Computed values

compound & symmetry & case & functional & ER of the wire-grid polarizer (WGP) at 365 nm [dB] & TM transmittance of the wire-grid polarizer at 365 nm [%] \\
\hline
V$_2$Ga$_5$ & P4/mbm & gap: HSE06, wavelength: 365, period: 100, width: 30, height: 150 & Meep, on r²SCAN & 39.7 & 64 \\
Ho2AlS & Cmcm & - & Meep, on r²SCAN+rVV10 & 13.4 & 65 \\
AlZr4N3 & P63/mmc & - & Meep, on r²SCAN & 16.8 & 61 \\
CuMgS$_3$ & C2/c & gap: own, wavelength: 365, period: 100, width: 30, height: 150 & Meep, on r²SCAN & 10.5 & 76 \\